SrAlGa4 (P6/mmm); PBEsol; Drude plasma energy (mean over directions): 6.780 eV; Drude plasma energy (in the basal plane): 7.697 eV; Drude plasma energy (along c): 4.409 eV; resistivity times mean free path, ρλ (mean over directions): 11.37 10⁻¹⁶ Ω m²; resistivity times mean free path, ρλ (in the basal plane): 9.270 10⁻¹⁶ Ω m²; resistivity times mean free path, ρλ (along c): 20.79 10⁻¹⁶ Ω m²
gamma-magnesium orthogermanate, +3.6% [001] uniaxial strain, lateral dimensions fixed; r²SCAN-L; calculated band gap: 3.3 eV; vs observed: Mg2GeO4 (spinel, Fd-3m): optical gap = 5.1 eV (film, spectroscopic ellipsometry)
HgGeS (P3m1), -2.4% biaxial strain in the (0001) plane; LDA; density of states within about 0.2 eV of the Fermi level: 0.074 states/eV per atom; energy relative to the unstrained cell: 2.803 meV/atom; mean in-plane stress, positive in tension: -0.887 GPa
AsSeCl (P6_3mc); PET-MAD-S 1.6+D3(BJ) (machine-learned potential); volume: 24 Å³/atom
Sn3SiGe3C3 (Cm); MACE-MPA-0 (machine-learned potential); volume: 18 Å³/atom
AlB2N3 (Cm), under 8 GPa pressure; rev-vdW-DF2; calculated smallest direct gap: 3.240 eV
InAl4Sb4As (Cm); PBEsol; volume: 29 Å³/atom
ordered Zn0.8Cd0.2S (I-4m2); PBEsol; bulk modulus: 75 GPa